1. AgInSeSO8 (Cm, monoclinic): PBEsol+D3 (remark: doubtful: it includes the strain energy of another functional's geometry) ΔE_mix vs. C2/m AgInSe2O8 and C2/m AgInS2O8 2.751 meV atom⁻¹